Calculated properties

ordered Ga0.5Al0.5P [P-4m2, tetragonal], ε_biax = +0.5% in the (001) plane
functional: DFT-PBEsol
remark: without LO-TO splitting
ω_max(Γ): 432 cm⁻¹

LaPtSi [I4_1md, tetragonal], ε_biax = -1% in the (001) plane
functional: DFT-PBEsol
remark: without LO-TO splitting
ω_max(Γ): 344 cm⁻¹

MgRhCu2 [I4/mmm]
functional: DFT-PBEsol
remark: without LO-TO splitting
ω_max(Γ): 303 cm⁻¹

Au2PdIn [I4/mmm]
functional: PET-OMat-S (machine-learned potential)
remark: without LO-TO splitting
ω_max(Γ): 137 cm⁻¹